α-cristobalite SiO₂(101) surface with 4.9 single silanol groups per nm², band of the skeletal bend at N bonded to two C and Hf (mixed with the Hf-N stretch of N bonded to two C and Hf; bend of OH bonded to Hf and Zr; one mode per cell) at the reacting site after the step Zr-O-H* + Hf(NMe2)4 → Zr-O-Hf(NMe2)3* + HNMe2 (earlier: ZrCl4 binds at O-H and loses Cl as HCl, then H2O replaces the grafted group's Cl with OH, releasing HCl (three times)), simulation cell of 1.6 nm² | r²SCAN+rVV10 (remark: such values missed their lab check in r2SCAN+rVV10; the product may have lower forms) | harmonic wavenumber: 489 cm-1 | harmonic wavenumber with D in place of H: 428 cm-1
amorphous In-Zn-O with In:Zn = 1:2, O atom (bonded to 4 Zn; 3.18 Å from the defect) at an O vacancy (charge +2; the missing O was bonded to 2 In and 2 Zn; nearest metals Zn at 2.1 Å, Zn at 2.3 Å, In at 2.4 Å, In at 2.4 Å and Zn at 2.8 Å) | HSE06 on r²SCAN geometries (remark: such values missed their lab check; a learned potential made the glass; includes a lasting rearrangement of the glass) | quadrupole coupling C_Q of ¹⁷O: 2.27 MHz